Computed values

KH₃F₄ in R3̄c, +4.5% uniaxial strain along [1-100], other dimensions held / PBE / energy relative to the unstrained cell: 1.948 meV/atom / uniaxial stress, positive in tension: 1.486 GPa
SnNiPF in P4/mmm, at 12 GPa / PBEsol / density of states within about 0.2 eV of the Fermi level: 0.849 states/eV per atom / mean Fermi velocity: 2.680 10⁵ m/s / spin polarisation near the Fermi level: -74.72 % / largest spin moment on one atom: 0.596 μB
ordered InSe₀.₅S₀.₅ in Pmn2₁, +1.6% biaxial strain in the (001) plane / r2SCAN / longest distance from Se to its first shell of neighbours: 2.676 Å / strain normal to the (001) plane: -0.479 %
ordered Cd₀.₅Zn₀.₅F₂ in Cmmm / PET-MAD-S 1.6+D3(BJ) (machine-learned potential) (remark: without LO-TO splitting) / top optical phonon: 507 cm⁻¹
AgAuSn₈ in C222 / PBEsol / density of states within about 0.2 eV of the Fermi level: 0.462 states/eV per atom
KFeP₃O₉ in R3 / r2SCAN / computed gap between filled and empty bands at the mesh's k-points, which can be wider than the band gap (0 if under 0.1 eV): 0.99 eV
SnSi₂ in P3m1 / PBE+rVV10L / computed band gap: 0.00 eV
HfVSi₄ in Amm2, at 10 GPa / PBE / longest distance from V to its first shell of neighbours: 2.655 Å / change in volume: -6.361 %